DFT results

Task: estimate the r2SCAN result for Ru3Mn3MgP4 (P-6m2).
Answer: electrons per atom (filled shells, Mn 3d) 5.7, band centre from the Fermi level (filled shells, Mn 3d) -2.83 eV, electrons per atom (filled shells, Ru 4d) 7.5, band centre from the Fermi level (filled shells, Ru 4d) -3.15 eV, electrons per atom (filled shells, P 3p) 3.8 and band centre from the Fermi level (filled shells, P 3p) -5.11 eV

Task: estimate the r2SCAN result for Sc6MnCu5 (Immm).
Answer: bulk modulus 89 GPa